Formula & Space group & Case & Theory & Remark & Result \\
\hline
additional Cl atom in a-W$_2$N & - & in one cell, at the highest saddle of the easiest endless path, with nearby atoms W 2.40, W 2.47, W 2.49, N 2.57, W 2.57, N 2.62, N 2.66, W 2.71, W 2.95 Å away, without zero-point energy & PBEsol on rescaled r2SCAN geometries & not checked against measurements; the glass itself settled at a saddle, which makes this unsure; for H in metallic glasses such barriers are mostly above the measured ones; a learned potential made the glass & permeation activation energy (per atom, referenced to gas-phase Cl$_2$) 3.93 eV \\
a-InGaO (In:Ga = 1:2) & - & O atom (bonded to 1 In and 2 Ga; 1.65 Å from the defect) at interstitial H (charge +1; as a hydroxyl; nearest metals Ga at 2.3 Å, Ga at 2.5 Å, Ga at 2.6 Å, In at 2.8 Å and In at 2.9 Å) & HSE06 on r2SCAN geometries & such values missed their lab check; a learned potential made the glass; the sign means little, as η is near 1 & oxygen-17 quadrupolar coupling C_Q 3.63 MHz \\
amorphous Ta$_2$O$_5$ with 4.7 OH groups/nm² & - & O atom (bonded to H and C; donating an H bond to O) of intact adsorbed acetic acid, surface coverage 0.79 nm⁻² & HSE06 ΔSCF on r2SCAN+rVV10 geometries & not checked against measurements; one small patch, and a learned potential made the glass; the surface is metastable, as it has a lower form; at best metastable, as a reacted form is lower & BE(O 1s) − BE(O 1s of O bonded to H and C in gaseous AcOH) -1.44 eV \\
a Si dangling bond (backed by two Si and one O) near the interface of Al2O3 on Si(001) & - & 0.6 Å into the Si from interface 2, the lower (001) face of Si against Al2O3, total charge 0, reaction: Si• + HF → Si-F + H & RPBE & one path at one site in one model; the released atom ends up bonded, not free; an end point may not be fully relaxed; the path dips below its start; not checked against measurements & ΔE$_{IS}$ vs. DB⁰ + HF(g) 0.26 eV \\
reaction SiIOC(CH$_3$)(CHC(CH$_3$)(O))* ⟶ acac* + SiI* on a ScSi(010) slab terminated by Sc and Si (cell axes ordered c < a < b) & - & acac: acetylacetonate & RPBE//rev-vdW-DF2 & not checked against measurements & energy change of the surface reaction, each species adsorbed on its own -0.99 eV \\
RhAl & Pm-3m & Pt migration by the vacancy mechanism, on Al's site, paired with a vacancy of Al & optB86b-vdW on r2SCAN geometries & not checked against measurements; an upper bound; activation energies built on it missed their lab check & 3D migration barrier 2.35 eV; maximum saddle-point energy of the dopant-moving jumps, with the lowest dopant–vacancy pair as zero 1.38 eV \\
hydroxylated wurtzite ZnO(10-10), with 3.0 terminal OH, 3.0 bridging OH and 3.0 H2O per nm² & - & C atom (in C5H7O2; bonded to 3 H and C; one of 2 alike) of reacted acetylacetone (enol) (split into C5H7O2 (on Zn) and H (on O)), coverage 0.75 per nm² & r2SCAN ΔSCF on r2SCAN+rVV10 geometries & other products may be lower & C 1s binding energy (referenced to the vacuum level of the adsorbate-free surface, calibrated to one measured line) 289.99 eV \\
β-Si$_3$N$_4$ & - & vacancy-hydrogen pair (V$_{\mathrm{N}}$–H$_{\mathrm{i}}$), N sublattice position coordinated by 3 Si atoms, mean separation 1.73 Å, total spin magnetization 1 μB (charge state +1), 0 μB (charge state 0), metastable state of the +1 defect & HSE06 & one charge is never the lowest (negative U); such values missed their lab check & effective phonon energy at charge +1, +1/0 configuration coordinate 34 meV; lattice relaxation energy in charge state 0, starting from the relaxed structure of charge state +1 1.72 eV; S (q = 0, from the q = +1 geometry) 34; effective phonon energy at charge 0, +1/0 configuration coordinate 47 meV; emission FWHM at 0 K for electron capture in charge state +1 0.67 eV \\